Formula & Space group & Case & Theory & Remark & Result \\
\hline
Ba$_{2}$ZrS$_{4}$ & I4/mmm & Ba self-interstitial, at the chemical potential limit most favorable to the defect & r2SCAN+rVV10 with HSE06 band edges & further charges may be stable; The perfect crystal gains by a distortion that a defect or a carrier set off in another calculation, so it is probably unstable at 0 K, and these numbers are for the undistorted form & formation energy with Fermi level at valence band top (charge +2) -1.56 eV; formation energy with Fermi level at valence band top (charge +1) -0.22 eV; formation energy with Fermi level at valence band top (charge 0) 1.13 eV \\
tetragonal magnesium orthotitanate & - & antisite Mg on the Ti sublattice, at the chemical potential limit most favorable to the defect & r2SCAN with HSE06 band edges & further charges may be stable & formation energy with Fermi level at valence band top (charge 0) 3.56 eV; formation energy with Fermi level at valence band top (charge -1) 4.50 eV; formation energy with Fermi level at valence band top (charge -2) 6.67 eV \\
Y$_{4}$N$_{2}$S$_{3}$ & Pnnm & O substituting for N, at the chemical potential limit most favorable to the defect & r2SCAN with HSE06 band edges & further charges may be stable & formation energy with Fermi level at valence band top (charge +1) -1.94 eV; formation energy with Fermi level at valence band top (charge 0) 0.13 eV \\
AgCdInSe$_{3}$ & Cm & antisite Cd on the Ag sublattice, at the chemical potential limit most favorable to the defect & r2SCAN+rVV10 with HSE06 band edges & - & formation energy with Fermi level at valence band top (charge +1) -0.44 eV; formation energy with Fermi level at valence band top (charge 0) 0.29 eV \\
LaBi3Se6 & P21/m & Se vacancy, site 2e at 0.57 0.25 0.4, in the growth that favours it most & r2SCAN+rVV10 with HSE06 band edges & further charges may be stable & formation energy with Fermi level at valence band top (charge +2) 0.04 eV; formation energy with Fermi level at valence band top (charge +1) 0.75 eV; formation energy with Fermi level at valence band top (charge 0) 1.26 eV; formation energy with Fermi level at valence band top (charge -1) 2.84 eV; formation energy with Fermi level at valence band top (charge -2) 3.66 eV \\
triclinic WO3 & P-1 & interstitial H, in the growth that favours it most & r2SCAN with HSE06 band edges & - & formation energy with Fermi level at valence band top (charge +1) -2.46 eV; formation energy with Fermi level at valence band top (charge 0) 0.50 eV \\
Li2TaNbO6 & R3 & O vacancy, site 9b at 0.05 0.34 0.78, in the growth that favours it most & r2SCAN with HSE06 band edges & further charges may be stable & formation energy with Fermi level at valence band top (charge +2) -5.48 eV; formation energy with Fermi level at valence band top (charge +1) -1.30 eV; formation energy with Fermi level at valence band top (charge 0) 3.09 eV \\
melilite-type Ba$_{2}$ZnGe$_{2}$O$_{7}$ & - & Ni substituting for Zn, at the chemical potential limit most favorable to the defect & r2SCAN with HSE06 band edges & - & formation energy with Fermi level at valence band top (charge +2) -1.64 eV; formation energy with Fermi level at valence band top (charge +1) -1.59 eV; formation energy with Fermi level at valence band top (charge 0) 0.45 eV; formation energy with Fermi level at valence band top (charge -1) 5.38 eV; formation energy with Fermi level at valence band top (charge -2) 10.44 eV \\
beta-ZnP2 & P21/c & O on P's site, site 4e at 0.08 0.74 0.89, in the growth that favours it most & r2SCAN with HSE06 band edges & - & formation energy with Fermi level at valence band top (charge +1) 1.85 eV; formation energy with Fermi level at valence band top (charge 0) 2.13 eV; formation energy with Fermi level at valence band top (charge -1) 3.13 eV \\
Mg3TeO6 & R-3 & C on O's site, site 18f at 0.03 0.2 0.4, in the growth that favours it most & r2SCAN with HSE06 band edges & further charges may be stable & formation energy with Fermi level at valence band top (charge -2) 16.98 eV \\
Ge5Te4S & Imm2 & Te vacancy, site 4d at 0 0.1 0.13, in the growth that favours it most & r2SCAN+rVV10 with HSE06 band edges & further charges may be stable & formation energy with Fermi level at valence band top (charge 0) 0.92 eV; formation energy with Fermi level at valence band top (charge -1) 0.92 eV; formation energy with Fermi level at valence band top (charge -2) 0.92 eV \\
Sn2O(CN2) & Pccn & N vacancy, in equilibrium with the phases into which the crystal would decompose & r2SCAN with HSE06 band edges & - & formation energy with Fermi level at valence band top (charge +1) 0.78 eV \\